Computed values

Nb4V2Mo3 (P-3m1) was studied in TM, where its computed band gap equals 0.0 eV.
epsilon-Au3In(001) (t_film = 5.1 Å) was studied in HSE06, where its computed band gap equals 0.0 eV.